Computed values

PbCaTi2O6 in Cmcm; PBE; formation energy: -2.72 eV/atom
Fe3Co3Pb2C2 in Pmmm, +1.5% biaxial strain in the (100) plane, other dimensions held; SevenNet-0 (machine-learned potential); E(ε) − E(0): 5.214 meV/atom; ⟨σ$_{∥}$⟩ (tension positive): 4.414 GPa
Ta3NbO10 in Pmm2; PBE; d$_{max}$ from Nb to its first coordination shell: 2.127 Å
PbSi2Ge3 in I-4m2; PBE (remark: doubtful: it includes the strain energy of another functional's geometry); formation energy: 0.18 eV/atom
CsNS in Amm2; r2SCAN; formation energy: 0.01 eV/atom
YLuTa2O8 in P2, -2.4% biaxial strain in the (010) plane; HSE06@PBE; calculated minimum direct band gap: 6.368 eV
CrZr$_{5}$N$_{6}$ in Pmmm; PET-OMat-S (machine-learned potential); compression modulus: 230 GPa
MgLi in P4/mmm; PW91; DOS near E$_{F}$ (about ±0.2 eV): 0.414 states/eV per atom
SnSe$_{2}$O$_{6}$ in Pa$\bar{3}$; MACE-MPA-0 (machine-learned potential); volume per atom: 16.4 Å³ per atom
TiNi$_{2}$O$_{4}$ in Fd$\bar{3}$m; PET-OMat-S (machine-learned potential); lowest optical phonon frequency at Γ (imaginary shown as negative): 152.6 cm^-1
SnHfSe$_{4}$, sheet, fixed HfSnS$_{4}$ cell; PW91 (remark: doubtful); DOS near E$_{F}$ (about ±0.2 eV): 0.198 states/eV per atom
TiCoLa$_{2}$O$_{6}$ in P4/mmm; PBEsol (remark: doubtful); magnetization M: 0.06 μB/atom
In$_{3}$B$_{3}$N$_{5}$As in Cm; PBE (remark: doubtful: it includes the strain energy of another functional's geometry); formation energy: 0.18 eV/atom
Ga4P2AsSb in Cm; PBEsol; unit cell dimension a: 13.29 Å; b-axis length: 4.005 Å; unit-cell edge length c: 6.930 Å; density: 4.915 g/cc; mean nearest-neighbour distance: 2.402 Å; angle β between the conventional lattice vectors a and c: 100.1 deg
W$_{3}$Nb$_{3}$C$_{5}$ in Cm, +1.6% biaxial (001) strain at constant perpendicular cell length; PBE; DOS near E$_{F}$ (about ±0.4 eV): 0.416 states/eV per atom; E(ε) − E(0): 9.424 meV/atom; ⟨σ$_{∥}$⟩ (tension positive): 8.570 GPa
CoRu$_{3}$ in Pmm2; PBEsol; magnetization M: 0.11 μB/atom